Calculated properties

formula	functional	log10 of the holes per cm³	acceptor level [eV]	log10 of the compensating charge per cm³	supersaturation [eV]
4H-SiC:Al ([Al] = 10^20 cm⁻³, growth temperature 1500 °C, anion share 1)	r²SCAN	19.40	0.160	14.92	0.0524